DFT results

HISS run on o-HfO2 in Pca2_1, Hf vacancy (V(Hf)), net magnetization 0 μB (q = -2), 1 μB (q = -3), metastable geometry for q = -3 (remark: a lower electronic state was found; one charge is never the lowest (negative U); one vibration describes it poorly; such values missed their lab check) finished: Huang–Rhys factor S for relaxation in charge state -2 from the geometry of charge state -3 = 40, effective vibrational energy ħΩ of the charge -2 state along the -2/-3 configuration coordinate = 92 meV, effective vibrational energy ħΩ of the charge -3 state along the -2/-3 configuration coordinate = 49 meV
r2SCAN meta-GGA run on α-quartz SiO2, Fe interstitial (Fe(i)), net magnetization 3 μB (q = -1), 2 μB (q = -2), metastable geometry for q = -2 (remark: one vibration describes it poorly; from an extrapolated curve; such values missed their lab check) finished: Huang–Rhys factor S for relaxation in charge state -2 from the geometry of charge state -1 = 79
HSE06 hybrid DFT run on beta-Si3N4 in P6_3/m, Cd-for-Si substitution (Cd(Si)), spin state with total moment 1 μB for defect charge +1 and 2 μB for defect charge 0 (remark: the spin is unsure; a lower electronic state was found; one vibration describes it poorly; such values missed their lab check) finished: Huang–Rhys factor S for relaxation in charge state +1 from the geometry of charge state 0 = 6.4, effective vibrational energy ħΩ of the charge +1 state along the +1/0 configuration coordinate = 82 meV, Huang–Rhys factor S for relaxation in charge state 0 from the geometry of charge state +1 = 110, effective vibrational energy ħΩ of the charge 0 state along the +1/0 configuration coordinate = 33 meV, emission FWHM at 0 K for electron capture in charge state +1 = 0.80 eV